Simulation summary

DFT-r2SCAN predicts that monoclinic Ag2CO3 has an elastic modulus c44 of 27.0 GPa, an elastic modulus c55 of 24.3 GPa, an elastic modulus c66 of 7.8 GPa, an elastic modulus c15 of 14.1 GPa, an elastic modulus c25 of 28.8 GPa and an elastic modulus c35 of 35.5 GPa. DFT-r2SCAN predicts that MgSnF6 in Fm-3m has an elastic modulus c11 of 202 GPa, an elastic modulus c12 of 22.3 GPa and an elastic modulus c44 of 22.7 GPa. DFT-r2SCAN gives Th3Tl5 in Cmcm an elastic modulus c44 of 32.4 GPa, an elastic modulus c55 of 26.6 GPa and an elastic modulus c66 of 28.5 GPa. DFT-r2SCAN gives AlCo4Fe3 in P4/mmm, No. 123 an elastic modulus c11 of 387 GPa, an elastic modulus c12 of 78.1 GPa, an elastic modulus c13 of 147 GPa, an elastic modulus c33 of 310 GPa, an elastic modulus c44 of 156 GPa and an elastic modulus c66 of 85.2 GPa. DFT-r2SCAN predicts that Rh9YSr2 in R-3m, No. 166 has an elastic modulus c11 of 220 GPa, an elastic modulus c12 of 115 GPa, an elastic modulus c13 of 91.9 GPa, an elastic modulus c33 of 248 GPa, an elastic modulus c44 of 42.4 GPa and an elastic modulus c14 of 15.1 GPa. DFT-r2SCAN gives ZnNi6Y12 in Im-3, No. 204 an elastic modulus c11 of 87.9 GPa, an elastic modulus c12 of 39.9 GPa and an elastic modulus c44 of 24.3 GPa. r²SCAN+rVV10 gives Y4PTe2Se in P2/m an elastic modulus c11 of 132 GPa, an elastic modulus c12 of 38.1 GPa, an elastic modulus c13 of 53.6 GPa, an elastic modulus c22 of 136 GPa, an elastic modulus c23 of 54.2 GPa and an elastic modulus c33 of 123 GPa. DFT-r2SCAN gives Pd2RhTi2 in Cmcm, No. 63 (remark: elastically unstable) an elastic modulus c11 of 268 GPa, an elastic modulus c12 of 155 GPa, an elastic modulus c13 of 141 GPa, an elastic modulus c22 of 290 GPa, an elastic modulus c23 of 127 GPa and an elastic modulus c33 of 306 GPa. DFT-r2SCAN gives Cu4MgSc2Y in R-3m, No. 166 an elastic modulus c11 of 146 GPa, an elastic modulus c12 of 53.2 GPa, an elastic modulus c13 of 58.5 GPa, an elastic modulus c33 of 85.9 GPa, an elastic modulus c44 of 35.3 GPa and an elastic modulus c14 of -5.6 GPa. DFT-r2SCAN gives In2GeS4 in C2/m, No. 12 an elastic modulus c11 of 82.7 GPa, an elastic modulus c12 of 39.0 GPa, an elastic modulus c13 of 37.7 GPa, an elastic modulus c22 of 109 GPa, an elastic modulus c23 of 32.8 GPa and an elastic modulus c33 of 124 GPa. DFT-r2SCAN gives Ga2Ag6Mg in C2/m, No. 12 an elastic modulus c44 of 40.2 GPa, an elastic modulus c55 of 16.2 GPa, an elastic modulus c66 of 41.4 GPa, an elastic modulus c15 of 18.3 GPa, an elastic modulus c25 of -0.7 GPa and an elastic modulus c35 of -13.5 GPa. DFT-r2SCAN gives PdGdP in P63/mmc, No. 194 an elastic modulus c11 of 221 GPa, an elastic modulus c12 of 114 GPa, an elastic modulus c13 of 76.0 GPa, an elastic modulus c33 of 147 GPa and an elastic modulus c44 of 44.1 GPa. DFT-r2SCAN predicts that SrLaCuGaO5 in Cc has an elastic modulus c11 of 194 GPa, an elastic modulus c12 of 97.1 GPa, an elastic modulus c13 of 89.6 GPa, an elastic modulus c22 of 175 GPa, an elastic modulus c23 of 75.7 GPa and an elastic modulus c33 of 191 GPa. DFT-r2SCAN gives AlZr5Sb2 in I4/mcm, No. 140 an elastic modulus c11 of 225 GPa, an elastic modulus c12 of 89.8 GPa, an elastic modulus c13 of 60.1 GPa, an elastic modulus c33 of 194 GPa, an elastic modulus c44 of 48.0 GPa and an elastic modulus c66 of 80.1 GPa. DFT-r2SCAN predicts that KNaAl2O9As2 in Pnma, No. 62 has an elastic modulus c44 of 27.3 GPa, an elastic modulus c55 of 31.3 GPa and an elastic modulus c66 of 53.2 GPa. DFT-r2SCAN gives Ti4Fe2As3 in Amm2 an elastic modulus c11 of 230 GPa, an elastic modulus c12 of 105 GPa, an elastic modulus c13 of 95.7 GPa, an elastic modulus c22 of 230 GPa, an elastic modulus c23 of 102 GPa and an elastic modulus c33 of 275 GPa. r²SCAN+U predicts that K17Fe5O16 in Cm has an elastic modulus c46 of -2.3 GPa. DFT-r2SCAN gives Sc2Mg3Ni2 in Cmmm an elastic modulus c44 of 37.2 GPa, an elastic modulus c55 of 49.6 GPa and an elastic modulus c66 of 56.5 GPa. DFT-r2SCAN gives Al7Sr2 in P-3m1, No. 164 an elastic modulus c11 of 103 GPa, an elastic modulus c12 of 27.9 GPa, an elastic modulus c13 of 31.5 GPa, an elastic modulus c33 of 126 GPa, an elastic modulus c44 of 36.7 GPa and an elastic modulus c14 of 2.3 GPa. r²SCAN+U predicts that MnY2SbO7 in Imma, No. 74 (remark: elastically unstable) has an elastic modulus c44 of -22.1 GPa, an elastic modulus c55 of 103 GPa and an elastic modulus c66 of 65.5 GPa. DFT-r2SCAN gives Ga7Ni16Zr6 in Fm-3m, No. 225 an elastic modulus c11 of 278 GPa, an elastic modulus c12 of 124 GPa and an elastic modulus c44 of 80.4 GPa. DFT-r2SCAN predicts that La5CuGa4 in P4/mmm has an elastic modulus c11 of 74.0 GPa, an elastic modulus c12 of 33.0 GPa, an elastic modulus c13 of 55.3 GPa, an elastic modulus c33 of 62.1 GPa, an elastic modulus c44 of 31.6 GPa and an elastic modulus c66 of 41.2 GPa. DFT-r2SCAN gives YSe2 in P21/c, No. 14 an elastic modulus c46 of 0.8 GPa. DFT-r2SCAN predicts that Al2TiGe in I4/mmm, No. 139 has an elastic modulus c11 of 217 GPa, an elastic modulus c12 of 105 GPa, an elastic modulus c13 of 49.9 GPa, an elastic modulus c33 of 226 GPa, an elastic modulus c44 of 73.0 GPa and an elastic modulus c66 of 124 GPa. r²SCAN+rVV10 gives PdCs2I2Br4 in I4/mmm, No. 139 an elastic modulus c11 of 25.8 GPa, an elastic modulus c12 of 20.7 GPa, an elastic modulus c13 of 5.6 GPa, an elastic modulus c33 of 50.2 GPa, an elastic modulus c44 of 5.6 GPa and an elastic modulus c66 of 18.7 GPa. DFT-r2SCAN gives AuRhRuNb in Pmmm, No. 47 an elastic modulus c44 of 148 GPa, an elastic modulus c55 of 160 GPa and an elastic modulus c66 of 162 GPa. r²SCAN+rVV10 gives C12H11CuIN3O in P-1, No. 2 an elastic modulus c24 of 0.8 GPa, an elastic modulus c25 of 0.3 GPa, an elastic modulus c26 of 12.0 GPa, an elastic modulus c34 of 0.1 GPa, an elastic modulus c35 of -0.5 GPa and an elastic modulus c36 of 3.3 GPa. DFT-r2SCAN gives Ni6MoNb in Pmm2, No. 25 an elastic modulus c11 of 409 GPa, an elastic modulus c12 of 140 GPa, an elastic modulus c13 of 166 GPa, an elastic modulus c22 of 417 GPa, an elastic modulus c23 of 174 GPa and an elastic modulus c33 of 396 GPa. r²SCAN+U predicts that BaCr3(BO3)4 in R32 has an elastic modulus c11 of 338 GPa, an elastic modulus c12 of 137 GPa, an elastic modulus c13 of 114 GPa, an elastic modulus c33 of 179 GPa, an elastic modulus c44 of 64.9 GPa and an elastic modulus c14 of 29.6 GPa. DFT-r2SCAN gives Ag3ZrSc4 in P4/mmm, No. 123 an elastic modulus c11 of 104 GPa, an elastic modulus c12 of 49.8 GPa, an elastic modulus c13 of 73.0 GPa, an elastic modulus c33 of 80.4 GPa, an elastic modulus c44 of 47.5 GPa and an elastic modulus c66 of 34.5 GPa. r²SCAN+rVV10 predicts that CH3N2ORb in Pbca, No. 61 has an elastic modulus c44 of 14.0 GPa, an elastic modulus c55 of 14.6 GPa and an elastic modulus c66 of 16.8 GPa. r²SCAN+rVV10 gives Na2CeSb2Se6 in C2/m an elastic modulus c11 of 75.5 GPa, an elastic modulus c12 of 24.0 GPa, an elastic modulus c13 of 16.7 GPa, an elastic modulus c22 of 78.7 GPa, an elastic modulus c23 of 18.6 GPa and an elastic modulus c33 of 36.1 GPa.